amorphous SiO2 surface at a coverage of 4.1 OH per nm², C atom (in a molecule with no bond to the surface; bonded to 2 H, C and Si) of intact adsorbed (3-aminopropyl)triethoxysilane, coverage 0.69 × 10¹⁴ cm⁻²
functional: HSE06 ΔSCF on r2SCAN+rVV10 geometries
remark: not checked against measurements; one small patch, and a learned potential made the glass; the surface is metastable, as it has a lower form
core-level C 1s binding-energy shift (relative to C bonded to 2 H, C and Si in gaseous APTES): 0.61 eV